DFT results

With r2SCAN+rVV10 with HSE06 band edges, we obtain for a trigonal titanium diselenide (0001)/cubic cadmium sulfide (110) stack (remark: this method failed a lab check: a barrier's change between two metals on one substrate) a Schottky barrier Φ<sub>n</sub> of 0.891 eV and a Schottky barrier Φ<sub>p</sub> of 1.22 eV.
Calculations on CdZnTe<sub>2</sub>(110) with a niobium overlayer with r2SCAN with HSE06 band edges (remark: this method failed a lab check: a barrier's change between two contacts on one III–V crystal; this method failed a lab check: a barrier's change between two nitrides or other such compounds on Si or Ge) yield a Schottky barrier Φ<sub>n</sub> of 0.446 eV and a Schottky barrier Φ<sub>p</sub> of 1.03 eV.
Calculations on cubic TaIr<sub>3</sub>(100) with a tetragonal Ti<sub>5</sub>Te<sub>4</sub>(100) overlayer with r2SCAN+rVV10 yield a work of interfacial separation of 2.92 J m-2, a smallest cross-interface atomic separation of 2.35 Å and a ΔΦ (film relative to the substrate) of -1.14 eV.
Calculations on P-3m1 BaMg2P2(0001) on P-421m BaSe3(101) with r2SCAN+rVV10 with HSE06 band edges yield a ΔE<sub>v</sub> (film relative to the substrate) of 1.03 eV and a ΔE<sub>c</sub> (film relative to the substrate) of 0.929 eV.
Calculations on P63/mmc LiO(10-10) on P42/nmc ZrO2(101) with r2SCAN+rVV10 yield a work of interfacial separation of 0.778 J m-2, a smallest cross-interface atomic separation of 1.86 Å and an interfacial dipole of -1.93 eV.
Calculations on tetragonal mercuric iodide (001) with a cubic tantalum carbide (100) overlayer with r2SCAN+rVV10 yield a smallest cross-interface atomic separation of 3.02 Å and an interfacial dipole of -1.07 eV.
With r2SCAN, we obtain for orthorhombic Fe<sub>4</sub>Si<sub>2</sub>Y (space group Pnnm, orthorhombic) a largest atom-resolved magnetic moment of 2.58 μ_B, a μ<sub>0M</sub> of 1.072 T, a Fermi-level spin polarization magnitude of 24 % and an energy by which FM order is favored over the best competing order of 8 meV per magnetic atom.
With r2SCAN, we obtain for Nb10Sn3Ge3 (space group Fmm2) a net magnetization of 0.00 μB/atom.
Calculations on tetragonal HgCdTe<sub>2</sub>(100) [zincblende (110)] with an orthorhombic molybdenum trioxide (100) overlayer with r2SCAN+rVV10 yield a work of interfacial separation of 0.182 J m-2, a smallest cross-interface atomic separation of 2.91 Å and an interfacial dipole of 1.12 eV.
Calculations on tetragonal titanium trialuminide (001) with a cubic TmMg(100) overlayer with r2SCAN+rVV10 yield a work of interfacial separation of 2.76 J m-2, a smallest cross-interface atomic separation of 2.98 Å and a ΔΦ (film relative to the substrate) of -1.11 eV.
With r2SCAN, we obtain for trigonal N<sub>4</sub>Y<sub>3</sub>Zr<sub>2</sub> (space group P-3m1, trigonal) a strain ε of the best symmetry-retaining coincidence lattice with ZnO(0001) of 3.7 %, a minimal coincident interface area (MCIA) with ZnO(0001) at 2% tolerance of 118 Å², a lattice mismatch strain with ZnO(0001) for the best simple match that retains symmetry of 3.7 % and a misfit strain for the best simple lattice match to ZnO(0001) of 3.7 %.
Calculations on a film of zircon-type gadolinium vanadate (100) on hexagonal cadmium selenide (10-10) with r2SCAN+rVV10 with HSE06 band edges (remark: 4f levels left out) yield a ΔE<sub>v</sub> (film relative to the substrate) of -2.86 eV and a ΔE<sub>c</sub> (film relative to the substrate) of 0.139 eV.
Calculations on a film of hexagonal aluminum nitride (11-20) on rhombohedral RbTbS<sub>2</sub>(10-14), fit 2 with r2SCAN+rVV10 with HSE06 band edges (remark: 4f levels left out) yield a ΔE<sub>v</sub> (film relative to the substrate) of -0.693 eV and a ΔE<sub>c</sub> (film relative to the substrate) of 1.83 eV.
Calculations on Sr0.5Pb0.5SnO3/SrHfO3 on Sr0.5Pb0.5SnO3(001) with a dielectric-dependent hybrid+SOC yield a ΔE<sub>v</sub> (first layer relative to the second layer) of 0.893 eV, a calculated bandgap of the first layer of 3.29 eV and a calculated bandgap of the second layer of 6.41 eV.
Calculations on tetragonal barium triselenide (100) with a tetragonal barium titanate (110) overlayer with r2SCAN+rVV10 yield a work of interfacial separation of 0.906 J m-2, a smallest cross-interface atomic separation of 2.64 Å and an interfacial dipole of -0.857 eV.
Calculations on P-4m2 Si3Ge(112) [diamond structure (110)] on P-3m1 Mg3Nb6O11(11-20) with r2SCAN+rVV10 with HSE06 band edges yield a ΔE<sub>v</sub> (film relative to the substrate) of 0.578 eV and a ΔE<sub>c</sub> (film relative to the substrate) of 0.221 eV.
With r2SCAN+rVV10 with HSE06 band edges, we obtain for a film of cubic rubidium chloride (110) on cubic indium phosphide (110) a ΔE<sub>v</sub> (film relative to the substrate) of -3.01 eV and a ΔE<sub>c</sub> (film relative to the substrate) of 1.90 eV.
With r2SCAN+rVV10, we obtain for Ti-terminated Ti<sub>2</sub>AlN(0001) with a potassium(110) overlayer a work of separation (WoS) of 1.16 J m-2, an adhesion work (no more than twice the surface energy of the metal) of 0.265 J m-2, a Young contact angle θ<sub>Y</sub> of 0 degrees and an interface distance d<sub>int</sub> of 3.24 Å.
With r2SCAN+rVV10 with HSE06 band edges, we obtain for a film of tetragonal strontium tungstate (112) on rhombohedral KPrTe<sub>2</sub>(0001) (remark: 4f levels left out) a ΔE<sub>v</sub> (film relative to the substrate) of -5.68 eV and a ΔE<sub>c</sub> (film relative to the substrate) of -1.33 eV.
Calculations on Fm-3m Cu(100) on Cmc21 Si2N2O(110) with r2SCAN+rVV10 yield a smallest cross-interface atomic separation of 2.02 Å and an interfacial dipole of -0.563 eV.
With r2SCAN+rVV10, for its lowest face, we obtain for CrB-type BV an E<sub>surf</sub> of 3.81 J m-2 and a Φ of 4.73 eV.
With r2SCAN+rVV10, we obtain for rhombohedral ferric oxide (0001) with a tantalum nitride (11-20) (P-6m2) overlayer a smallest cross-interface atomic separation of 1.90 Å and an interfacial dipole of 1.19 eV.
Calculations on tetragonal barium titanate (110) with a cubic antiperovskite Ca<sub>3</sub>PN(110) overlayer with r2SCAN+rVV10 yield a work of interfacial separation of 0.845 J m-2, a smallest cross-interface atomic separation of 2.28 Å and an interfacial dipole of -1.65 eV.
With r2SCAN+rVV10 with HSE06 band edges, we obtain for a bcc molybdenum(100)/layered antiperovskite Na<sub>4</sub>OI<sub>2</sub>(001) stack (remark: this method failed a lab check: a barrier's change between two metals on one substrate) a Schottky barrier Φ<sub>n</sub> of 0.742 eV and a Schottky barrier Φ<sub>p</sub> of 2.98 eV.
With r2SCAN+rVV10, we obtain for Pm-3n Nb3Ge(100) on Pnma Sr2Sn(100) (remark: this method failed a lab check: work of separation) a work of interfacial separation of 1.69 J m-2.
With r2SCAN+rVV10 with HSE06 band edges, we obtain for a hexagonal carbon(0001)/rhombohedral NaErS<sub>2</sub>(0001) stack (remark: this method failed a lab check: a barrier's change between two metals on one substrate; 4f levels left out) a Schottky barrier Φ<sub>n</sub> of 2.81 eV and a Schottky barrier Φ<sub>p</sub> of 0.328 eV.
Calculations on a film of ε-GaSe(0001) on tetragonal barium peroxide (001) with r2SCAN+rVV10 with HSE06 band edges yield a ΔE<sub>v</sub> (film relative to the substrate) of 0.391 eV and a ΔE<sub>c</sub> (film relative to the substrate) of -1.69 eV.
With a dielectric-dependent hybrid+SOC, we obtain for the La<sub>0.5</sub>Bi<sub>0.5</sub>ScO<sub>3</sub>/Ba<sub>0.5</sub>Sr<sub>0.5</sub>TiO<sub>3</sub> heterojunction, strained to Ba<sub>0.5</sub>Sr<sub>0.5</sub>TiO<sub>3</sub> (001) (remark: this method failed a lab check: barrier for electrons) a ΔE<sub>c</sub> (second layer relative to the first layer) of -1.18 eV.
With r2SCAN+rVV10, we obtain for fluorite calcium fluoride (111) with a hexagonal titanium monoselenide (10-10) overlayer a smallest cross-interface atomic separation of 2.01 Å and an interfacial dipole of 1.29 eV.
With r2SCAN+rVV10 with HSE06 band edges, we obtain for a film of cubic calcium sulfide (100) on cubic titanium cobalt antimonide (110), fit 3 a ΔE<sub>v</sub> (film relative to the substrate) of -1.92 eV and a ΔE<sub>c</sub> (film relative to the substrate) of 0.0750 eV.
Calculations on a tetragonal niobium phosphide (001)/CaFe2O4-type strontium indate (001) stack with r2SCAN+rVV10 with HSE06 band edges (remark: this method failed a lab check: a barrier's change between two metals on one substrate) yield a Schottky barrier Φ<sub>n</sub> of -0.0503 eV and a Schottky barrier Φ<sub>p</sub> of 3.54 eV.
With r2SCAN+rVV10 with HSE06 band edges, we obtain for a film of rhombohedral MgPdF<sub>6</sub>(01-12) on tetragonal tin dioxide (100) a ΔE<sub>v</sub> (film relative to the substrate) of -1.57 eV and a ΔE<sub>c</sub> (film relative to the substrate) of -0.187 eV.